Computed values

Task: estimate the r²SCAN and PBEsol+U result for V₄SiTe₄S₄ (F-43m).
Answer: maximum squared thickness-shear coupling factor 0.0 %, largest effective e_31 of a substrate-clamped film 0.03 C m⁻² and maximum thin-film energy harvesting figure of merit 0.01 GPa

Q: What does DFT-r2SCAN give for Sr₃Ga₃Ge₂TaO₁₄ (P321)?
A: The maximum squared thickness-shear coupling factor is 3.0 %, the largest effective e_31 of a substrate-clamped film is 0.53 C m⁻² and the maximum thin-film energy harvesting figure of merit is 2.7 GPa.